DFT results

Task: estimate the DFT (PBE) result for monoclinic HfGeZrTiO₈ (space group P2) (remark: doubtful: the cell and its end members may not have kept one structure).
Answer: energy of mixing from Hf2ZrTiO8 and Ge2ZrTiO8 in the P2 structure 5.956 meV/atom